Computed values

formula & symmetry & theory & result & experiment \\
\hline
CuPSe & Pnma & DFT (r2SCAN) & formation enthalpy -0.18 eV per atom & - \\
boron nitride (BN) & R-3m & hybrid DFT (HSE06) & computed band gap 5.40 eV & BN (phase not stated): band gap 6.4 eV (300 K, indirect) \\